Calculated properties

formula & case & functional & remark & result \\
\hline
OH-terminated amorphous Al$_{2}$O$_{3}$ (7.2 OH nm⁻²) & reaction O-H* + SiH4 → O-SiH3* + H2, 1.11 nm² slab cell, gas phase at 10 Pa & transition-state theory on optB88-vdW//r2SCAN+rVV10 & r2SCAN+rVV10 missed its lab check on sticking probabilities; a higher saddle may lie on the way; an unconfirmed saddle; an upper limit; from a constrained structure, not a true saddle; one patch of a glass that a learned potential made; other bonds change too; the slab has a lower form & log k$_{b}$ (base 10, backward reaction, s⁻¹) at 250 °C -0.1; log10 of the reaction probability at 250 °C -6.9 \\
bare TiN(100) & reaction Ru(cymene)(chd) → Ru(cymene)* + chd* (Ru(cymene)(chd) = (1,3-cyclohexadiene)(p-cymene)ruthenium) at a full inhibitor layer of bis(dimethylamino)dimethylsilane (bound by SiMe2(NMe2)2 → SiC4H12N* + C2H6N*; 1.1 per nm²), 1.78 nm² cell, gas at 10 Pa & transition-state theory on r2SCAN+rVV10 & not checked against measurements; a spectator ligand has slipped on or left its metal; an unconfirmed saddle; other bonds change too; with estimated vibrations & log k$_{b}$ (base 10, backward reaction, s⁻¹) at 250 °C 0.7 \\